DFT results

Sc$_{3}$YSe$_{6}$ (space group P2$_{1}$/m, monoclinic), N at the Se position (NSe), site 2e at 0.45 0.25 0.11
functional: r2SCAN with HSE06 band edges
transition level ε(0/−1) measured from the VBM: 0.03 eV
transition level ε(0/−1) measured down from the CBM: 1.14 eV

tetragonal SiS$_{2}$ (space group I$\bar{4}$2d, tetragonal), Ti at the Si position (TiSi)
functional: HSE06 hybrid DFT
transition level ε(0/−1) measured from the VBM: 2.52 eV
transition level ε(0/−1) measured down from the CBM: 1.68 eV

Al$_{2}$Sr$_{3}$O$_{6}$(105) surface (space group I4/mmm, tetragonal), O termination above O, from the bulk band edges
functional: r2SCAN meta-GGA
ionization potential (IP): 4.7 eV

Cu$_{2}$CaS$_{2}$ (space group P$\bar{3}$m1, trigonal), Co at the Cu position (CoCu), in the growth that favours it most
functional: r2SCAN with HSE06 band edges
remark: further charges may be stable
charge-state +1 formation energy (E$_{F}$ at the VB maximum): 0.06 eV
charge-state 0 formation energy (E$_{F}$ at the VB maximum): 0.86 eV
charge-state -1 formation energy (E$_{F}$ at the VB maximum): 3.37 eV
charge-state -2 formation energy (E$_{F}$ at the VB maximum): 6.32 eV

Al$_{2}$GeO$_{5}$(101) surface (space group Pnnm, orthorhombic), O termination above O and AlGe, from the bulk band edges
functional: r2SCAN meta-GGA
ionization potential (IP): 8.0 eV

GaAgGeO$_{4}$(110) surface (space group I$\bar{4}$, tetragonal), O termination above Ge, from the bulk band edges
functional: HSE06 hybrid DFT
conduction band minimum below the vacuum level: 5.4 eV

MgP$_{2}$O$_{6}$(010) surface (space group C2/c, monoclinic), 2 O termination above Mg
functional: r2SCAN meta-GGA
γ$_{surf}$: 1.1 J m-2

CaH$_{4}$P$_{2}$O$_{4}$ (space group C2/c, monoclinic)
functional: HSE06 hybrid DFT
calculated bandgap in the monolayer limit: 6.72 eV